formula & space group & method & remark & result \\
\hline
B$_6$P$_5$N & P$\bar{6}$2m, hexagonal & MGGAC & doubtful & hole mass (harmonic mean over directions) 0.340 m_e \\
CsKMoOF$_5$ & Imm2, orthorhombic & rMGGAC & - & largest spin moment on one atom 0.909 μB \\